First-principles data

We ran DD-PBE0 on HSE06 geometries on the In_Hf–V_O center in baddeleyite-type HfO2 (charge +2, spin 1/2, on the O site with 3 Hf at a mean 2.08 Å, about C1 symmetry, nucleus: Hf with 7 O at 2.03 to 2.23 Å, 2.19 Å from the atom with the most spin) and found that its integrated spin magnetization in the atom's Voronoi volume is -0.009 electrons.
We ran DD-PBE0 on HSE06 geometries on the point defect Ta_i in beta-Si3N4 in No. 176 (charge +1, spin 1, about S6 symmetry, nucleus: Ta with 6 N at 2.40 to 2.41 Å, part of the defect and with the most spin) and found that its integrated spin magnetization in the atom's Voronoi volume is 1.479 electrons.
When the B_Si–Zn_Si center in diamond cubic Si (charge 0, spin 1/2, about Cs symmetry, nucleus: Si with 3 Si at 2.32 to 2.36 Å and 1 Zn at 2.42 Å, with the most spin, mean of 2 alike) is calculated with PBEsol on HSE06 geometries (remark: the ground state is unsure; probably depends on the cell's size), the integrated spin magnetization in the atom's Voronoi volume is 0.099 electrons.
When the point defect Ti_C in diamond (C) (charge -1, spin 1/2, about D2d symmetry, nucleus: C with 4 C at 1.54 to 1.56 Å, 2.96 Å from the atom with the most spin, mean of 4 alike) is calculated with r²SCAN on HSE06 geometries, the integrated spin magnetization in the atom's Voronoi volume is 0.000 electrons.
We ran hybrid DFT (HSE06) on the N_C–P_C center in 4H-SiC (4H polytype, charge +1, spin 1/2, on the hexagonal site of C and the hexagonal site of C, about C1 symmetry, nucleus: Si with 2 C at 1.85 Å, 1 N at 1.88 Å and 1 P at 2.20 Å, with the most spin) (remark: sensitive to the k-mesh) and found that its integrated spin magnetization in the atom's Voronoi volume is 0.231 electrons, its PAW-sphere s spin population of the atom is 0.011 electrons, its p-orbital spin population in the atom's PAW sphere is 0.066 electrons and its d-orbital spin population in the atom's PAW sphere is 0.024 electrons.
When the Ga_Si–P_Si center in alpha-quartz SiO2 (charge -1, spin 1/2, about C1 symmetry, nucleus: P with 4 O at 1.54 to 1.70 Å, part of the defect and with the most spin) is calculated with DD-PBE0 on HSE06 geometries (remark: this charge is never the stable one), the integrated spin magnetization in the atom's Voronoi volume is 0.536 electrons.
When the V_As–H_i center in zinc-blende GaAs in No. 216 (charge -1, spin 1/2, about C1 symmetry, nucleus: Ga with 4 As at 2.45 to 2.46 Å, 4.14 Å from the atom with the most spin) is calculated with hybrid DFT (HSE06) (remark: this charge is never the stable one), the integrated spin magnetization in the atom's Voronoi volume is 0.029 electrons, the PAW-sphere s spin population of the atom is 0.007 electrons, the p-orbital spin population in the atom's PAW sphere is 0.014 electrons and the d-orbital spin population in the atom's PAW sphere is 0.004 electrons.
When vanadium (V, which isn't a vacancy) on Zn's site in wurtzite ZnO in P63mc (charge +2, spin 1/2, about Cs symmetry, nucleus: V with 4 O at 1.80 to 1.82 Å, part of the defect and with the most spin) is calculated with r²SCAN on HSE06 geometries, the integrated spin magnetization in the atom's Voronoi volume is 0.941 electrons.
We ran DD-PBE0 on HSE06 geometries on Al on Si's site next to a vacancy of N in Si2N2O in Cmc21 (charge -1, spin 1/2, about C1 symmetry, nucleus: Si with 1 O at 1.63 Å and 3 N at 1.70 to 1.72 Å, 5.81 Å from the atom with the most spin) and found that its integrated spin magnetization in the atom's Voronoi volume is 0.010 electrons.
When the point defect V_N in wurtzite GaN (charge 0, spin 1/2, about Cs symmetry, nucleus: Ga with 4 N at 1.94 to 1.95 Å, 5.57 Å from the atom with the most spin, mean of 4 alike) is calculated with hybrid DFT (HSE06), the integrated spin magnetization in the atom's Voronoi volume is 0.006 electrons, the PAW-sphere s spin population of the atom is 0.003 electrons, the p-orbital spin population in the atom's PAW sphere is 0.003 electrons and the d-orbital spin population in the atom's PAW sphere is 0.001 electrons.
We ran PBEsol on HSE06 geometries on the point defect Mg_Sn in rutile SnO2 (charge 0, spin 1, about C2v symmetry, nucleus: Sn with 6 O at 2.05 to 2.08 Å, 4.82 Å from the atom with the most spin, mean of 4 alike) (remark: not a gapped ground state in this method) and found that its integrated spin magnetization in the atom's Voronoi volume is -0.001 electrons.
We ran DD-PBE0 on HSE06 geometries on the N_O–N_O center in α-Al2O3 in No. 167 (charge +1, spin 1/2, about C1 symmetry, nucleus: Al with 5 O at 1.84 to 1.99 Å and 1 N at 1.93 Å, 1.93 Å from the atom with the most spin) and found that its integrated spin magnetization in the atom's Voronoi volume is 0.001 electrons.